Computed values

LiAgHfSe$_{3}$ (P2$_{1}$/m); HSE06 hybrid DFT; computed band gap 1.80 eV
Mn2InC (P63/mmc); r2SCAN meta-GGA; permittivity at 633 nm (ε1) 6.2; permittivity at 633 nm (ε2) 23
Pd5Au (C2/m); r2SCAN meta-GGA; elastic constant (C11) 259 GPa; elastic constant (C12) 147 GPa; elastic constant (C13) 130 GPa; elastic constant (C22) 259 GPa; elastic constant (C23) 131 GPa; elastic constant (C33) 272 GPa
LaNiScS$_{3}$ (P2$_{1}$/m); r2SCAN meta-GGA; plasma frequency 1.16 eV; rms Fermi velocity 2.58 ×10⁵ m/s; resistivity times mean free path 106 ×10⁻¹⁶ Ω m²; lowest plasma frequency 0.41 eV; highest plasma frequency 1.45 eV; resistivity times mean free path along best axis 68.1 ×10⁻¹⁶ Ω m²